crystal  symmetry  theory  density of states at the Fermi energy including spin-orbit interaction [per eV per atom]
tetragonal intermetallic NiAu4Zn3  P4/mmm  r2SCAN  0.36
UCoSbH2  P63/mmc  r2SCAN  0.44
RhIrGa2  Fm-3m  r2SCAN  0.40
CsCl-type HgLa  -  r2SCAN  1.05
ScHfGe2  Amm2  r2SCAN  0.34
monoclinic intermetallic Sr2AgAu6Al  C2/m  r2SCAN  0.34
tetragonal intermetallic Y2Ir4ZnSn3  P-4m2  r2SCAN  0.56
tetragonal intermetallic Cu4Au5Ga  P4/mmm  r2SCAN  0.29